Simulation summary

## Mg3Rh2IrIn3 in P-62m
r2SCAN results
quadrupole coupling size (In): 132 MHz
highest NQR line (In): 20.5 MHz

## Ag₆InO₈(NO₃) in #42
r2SCAN results
quadrupole coupling size (N): 0.514 MHz
highest NQR line (N): 0.405 MHz

## La₂Rh₄Sb₃As in #115
r2SCAN results
magnetic moment: 0.0 μB/atom

## LaRuZn3 in P21/m
r2SCAN results
mean interband ε2 from 800 to 2500 nm: 32